DFT results

Calculations on InAu8Ag2 (C2/m, monoclinic) with r²SCAN yield a C46 of -9.2 GPa.
With r²SCAN, we obtain for Al4CuRhSr2 (Amm2, orthorhombic) a ρλ along the worst axis of 23.6 ×10⁻¹⁶ Ω m².